compound	system	theory	remark	lowest resonant phonon-scattering frequency (sharp or broad, from the scattering phase shifts) [THz]
4H-silicon carbide	point defect $\mathrm{B_{i}}$, 4H structure, net charge +3	r2SCAN + T-matrix	not checked against measurements; the defect's scattering is probably a little low; a charged defect's resonance can depend on the cell's size	10